Computed values

According to DFT (r2SCAN), a neutral Zr-on-In antisite defect in In₂Ni₃PdZr₂ (space group No. 115) (calculated in a cell of 32 atoms) has a D(E) averaged from about 0.4 eV below to about 0.4 eV above E_F of 0.645 states/eV per atom.